First-principles data

1. TiAgSn [P63/mmc]: PBEsol (remark: without LO-TO splitting) top optical phonon 202 cm⁻¹
2. Cd2Zn4Se4STe [P1], on the lattice of Mg2Zn4Se4STe: r²SCAN (remark: without LO-TO splitting) top optical phonon 317 cm⁻¹
3. Ga6PAs2Sb3 [P3m1], on the lattice of In6PAs2Sb3: r²SCAN mean distance to the nearest neighbour 2.657 Å, mean distance from the Ga site to its 4 nearest neighbours 2.731 Å
4. NaLiMgSe2 [I-4m2]: r²SCAN mean electron mass 0.24 electron masses
5. SnVS4 [P2/m]: r2SCAN+D3(BJ) net moment 0.17 μB per atom
6. ZnGeSb [P-3m1]: HSE12s+SOC volume 27.5 Å³ per atom
7. Heusler YAu2In: r²SCAN lowest optical phonon at the zone centre (negative if imaginary) 66.23 cm⁻¹
8. Zn6S5Te [Cm]: vdW-DF2 calculated band gap 0.67 eV